Calculated properties

V_O in a monoclinic-HfO2(010) stack between TiN(001) electrodes, 2.2 Å from the electrode's outer plane at interface 2, at a site bonded to 4 Hf + 1 Ti, 9.4×10¹³ per cm² | GGA-PBEsol (remark: one site in one model; not checked against measurements) | defect formation energy at the electrode Fermi level, referenced to O2 molecules: 5.73 eV | scavenging energy of this site's O into the electrode onto an inner N site, the displaced N moving towards or into the interface (negative if favorable): 5.68 eV | gettering energy of this site's O at pre-existing N vacancies in the electrode (negative = favorable): 1.48 eV | E(O moved to nearer interface) − E(O at this site): 0.04 eV
interstitial H in a TiN(001)/a-ZrO2/TiN(001) stack with an excess of 5.2 O per nm², 2.0 Å from the electrode's outer plane at interface 1, 8.6×10¹³ per cm² | r²SCAN (remark: one site in one model; not checked against measurements) | defect formation energy at the electrode Fermi level, referenced to H2 molecules: 0.05 eV
interstitial O in a stack of orthorhombic Hf0.5Zr0.5O2 between TiN(111) electrodes, 6.7 Å from the electrode's outer plane at interface 1, in the orthorhombic Hf0.5Zr0.5O2, 6.3×10¹³ per cm² | LAK (remark: one site in one model; the defect moves or rebonds away from this site; includes a wider rearrangement of the stack; far spins add noise; only one void was searched; not checked against measurements) | defect formation energy at the electrode Fermi level, referenced to O2 molecules: -5.40 eV